* monoclinic Ta$_{2}$Co$_{3}$Cu$_{3}$ (Cm, No. 8), (010) surface plane, 3.6 Å film: HISS (remark: doubtful: it includes the strain energy of another functional's geometry) surface energy 1.51 J/m²
* tetragonal SrLaRu$_{2}$Ge$_{2}$ (P4mm, No. 99), neutral Ru monovacancy, 24-atom cell: DFT-HSE06 density of states within about 0.4 eV of the Fermi level 0.528 states/eV per atom
* orthorhombic PtGeS (Pca2$_{1}$, No. 29), (100) surface plane, 8.8 Å film: MVS ionization energy 5.01 eV
* tetragonal Au$_{3}$Cu$_{2}$ (I4/mmm, No. 139), Cu-site Pt, 1 in 10: DFT-PBEsol density of states within about 0.4 eV of the Fermi level 0.281 states/eV per atom
* tetragonal Ir$_{3}$RhAl$_{4}$ (I4/mmm, No. 139), (100) surface plane, 4.2 Å film: r2SCAN+SOC (remark: doubtful: it includes the strain energy of another functional's geometry) surface energy 2.31 J/m²
* hexagonal YAl$_{3}$C$_{3}$ (P6$_{3}$/mmc, No. 194): DFT-HSE06 computed widest gap near the Fermi level 0.620 eV, computed gap between filled and empty levels 0.620 eV
* trigonal Pd$_{2}$Ni$_{2}$AgIn$_{5}$ (P3m1, No. 156), neutral Ni monovacancy (site 2 of 2), 30-atom cell: DFT-PBEsol density of states within about 0.4 eV of the Fermi level 0.426 states/eV per atom
* tetragonal Pt (I4/mmm, No. 139): r2SCAN+SOC density of states within about 0.4 eV of the Fermi level 1.032 states/eV per atom
* trigonal Mg$_{6}$Ir$_{2}$Ag (P-3m1, No. 164), Mg-site Cd (next to 4 Ir and 10 Mg), 1 in 24: rev-vdW-DF2 (remark: doubtful: it includes the strain energy of another functional's geometry) substitution energy 0.15 eV
* monoclinic W$_{6}$AgRh$_{17}$ (C2, No. 5): DFT-HSE06 density of states within about 0.4 eV of the Fermi level 0.515 states/eV per atom
* double perovskite Ba$_{2}$YSbO$_{6}$, Y-site La, 1 in 4: DFT-HSE06 computed widest gap near the Fermi level 5.740 eV, computed gap between filled and empty levels 5.740 eV
* tetragonal MgLaGa$_{2}$Al (I-4m2, No. 119): DFT-PBEsol density of states within about 0.2 eV of the Fermi level 0.487 states/eV per atom, shear modulus (Hill average) 43.47 GPa, Young's modulus (Hill average) 107.9 GPa, elastic constant C11 121.5 GPa, elastic constant C12 42.65 GPa, elastic constant C13 46.11 GPa
* tetragonal MoGeO$_{4}$ (I4$_{1}$md, No. 109): DFT-HSE06 (remark: doubtful: it includes the strain energy of another functional's geometry) formation energy -1.74 eV per atom
* orthorhombic Ba$_{2}$In (Pnma, No. 62), (100) surface plane, 11.7 Å film: vdW-DF-cx density of states within about 0.2 eV of the Fermi level 0.824 states/eV per atom
* monoclinic IrSi (P2$_{1}$/c, No. 14), (100) surface plane, 16.8 Å film: DFT-HSE06 density of states within about 0.2 eV of the Fermi level 0.194 states/eV per atom
* tetragonal TaNiAl$_{2}$ (P4/mmm, No. 123), (110) surface plane, 4.0 Å film: HSE03+SOC work function 4.37 eV
* FePt3 (I4/mmm), (100) surface, 3.9 Å film: PBEsol+SOC (remark: doubtful: it includes the strain energy of another functional's geometry) surface energy 2.29 J/m²
* tetragonal Cu$_{2}$HgSnS$_{4}$ (I-42m, No. 121), Cu-site Al, 1 in 8: DFT (LDA) (remark: doubtful: it includes the strain energy of another functional's geometry) substitution energy -0.10 eV
* tetragonal HfNi$_{2}$B$_{2}$ (I4/mmm, No. 139), (100) surface plane, 8.5 Å film: DFT-PBEsol work function 4.53 eV
* monoclinic AgSnGeSe$_{4}$ (C2, No. 5): DFT-r2SCAN computed band gap 0.00 eV
* PdCuZnAl (F-43m), (110) surface, 4.2 Å film: DFT-PBEsol surface energy 1.41 J/m²
* KNaTl2Cl8 (I-4): DFT-PBEsol mean electronic relative permittivity 3.349, long-wavelength refractive index (mean over directions) 1.830
* rhombohedral RuIrNi$_{2}$Al$_{4}$ (R-3m, No. 166), Ir-site Cu, 1 in 4: r2SCAN+SOC substitution energy 1.32 eV
* Sc2Pt3CuSi4 (P-4m2), Co substituting for Pt (12-fold site), 1 in 12: DFT-HSE06 density of states within about 0.4 eV of the Fermi level 0.381 states/eV per atom